Computed values

According to r2SCAN, orthorhombic Pd₅RhSc₂ [Pbam, no. 55] has an average volume per atom of 15.5 Å3/atom.
At the r2SCAN+U level, orthorhombic FeCuLiO₄ [Imma, no. 74] shows an average volume per atom of 10.3 Å3/atom.
At the r2SCAN+rVV10 level, C12H10Br2Se2 [P21] shows an average volume per atom of 12.6 Å3/atom.
At the r2SCAN level, Mo3Ru [Pm-3n] shows an average volume per atom of 15.2 Å3/atom.
At the r2SCAN level, monoclinic Pu₂MnN₂Te₂ [C2/m, no. 12] shows an average volume per atom of 20.5 Å3/atom.
According to r2SCAN+rVV10, orthorhombic InHgBiS₄ [Imma, no. 74] has an average volume per atom of 24.9 Å3/atom.
At the r2SCAN+rVV10 level, tetragonal BiPtBa₂N [P4/mmm, no. 123] shows an average volume per atom of 27.9 Å3/atom.
At the r2SCAN level, orthorhombic Ga₅Rh₂Ca [Immm, no. 71] shows an average volume per atom of 17.7 Å3/atom.
At the r2SCAN level, orthorhombic RuYGe₂ [Immm, no. 71] shows an average volume per atom of 18.9 Å3/atom.
According to r2SCAN+rVV10, monoclinic PaRbCs₂Se₄ [P2/m, no. 10] has an average volume per atom of 36.9 Å3/atom.
At the r2SCAN level, monoclinic GaRhY₂ [P2₁/m, no. 11] shows an average volume per atom of 22.5 Å3/atom.
According to r2SCAN, W3Co3N [Fd-3m] has an average volume per atom of 11.9 Å3/atom.